According to r²SCAN on HSE06 geometries, Be_{Si} in diamond cubic Si (No. 227) (charge -1, spin 1/2, about C3v symmetry, nucleus: Si with 4 Si at 2.36 to 2.37 Å, 3.93 Å from the atom with the most spin, mean of 3 alike) (remark: probably depends on the cell's size; the isotropic part lacks core polarization) has a ²⁹Si a_iso of -9.84 MHz and a ²⁹Si dipolar hyperfine coupling T (A∥ = a_iso + 2T) of -3.81 MHz.